Simulation summary

Calculations on tetragonal TaLaMg2N4 (space group I-4m2) with PET-OMat-S (machine-learned potential) (remark: without LO-TO splitting) yield a top zone-centre optical mode of 623 1/cm.